At the PBEsol on r2SCAN geometries level, Sb at an Ti site in a-TiSi (average over sites) (remark: not checked against measurements; a learned potential made the glass; only 2 sites gave a value; sites were chosen for an easy hop of the host's atom) shows an E_m (hop into adjacent Ti vacancy) of 0.44 eV. According to RPBE on r2SCAN geometries, Y on Ti's site in amorphous TiSi (mean over sites) (remark: not checked against measurements; a learned potential made the glass; some hops end in hardly any well; sites were chosen for an easy hop of the host's atom) has an E_m (hop into adjacent Ti vacancy) of 0.71 eV and a vacancy-hop activation energy relative to Ti self-diffusion (migration barrier difference minus binding energy) of -0.76 eV.